bare TiN(100), reaction [C3H5O]* + Ru(tmm)(CO)3 → [C3H5O]Ru(tmm)(CO)2* + CO (Ru(tmm)(CO)3 = tricarbonyl(trimethylenemethane)ruthenium) at a full inhibitor layer of acetone (bound by acetone → C3H5O* + ½ H2; 3.4 per nm²), less one molecule per cell,, 1.78 nm² cell, gas at 10 Pa by transition-state theory on r2SCAN+rVV10 (remark: not checked against measurements; with estimated vibrations) => common logarithm of the net per-site reaction rate in s⁻¹ at 150 °C, competition from other reactions ignored -9.5, common logarithm of the net per-site reaction rate in s⁻¹ at 250 °C, competition from other reactions ignored -8.2, common logarithm of the net per-site reaction rate in s⁻¹ at 350 °C, competition from other reactions ignored -7.3
(110)-oriented W with a (2×1) superstructure of O in threefold hollows (one O per two surface W atoms), reaction MoCl5 → MoCl4* + Cl* at a full inhibitor layer of aniline (bound by aniline → C6H6N* + ½ H2; 3.5 per nm²), less one molecule per cell,, surface cell area 1.70 nm², p = 10 Pa by transition-state theory on optB88-vdW//r2SCAN+rVV10 (remark: not checked against measurements; a structure isn't fully relaxed; an unconfirmed saddle; its electronic state is in doubt; the product can fall back, so it assumes a further step that takes 1 s; with estimated vibrations) => common logarithm of the net per-site reaction rate in s⁻¹ at 250 °C, competition from other reactions ignored -2.2, common logarithm of the net per-site reaction rate in s⁻¹ at 400 °C, competition from other reactions ignored -1.7, common logarithm of the net per-site reaction rate in s⁻¹ at 550 °C, competition from other reactions ignored -2.4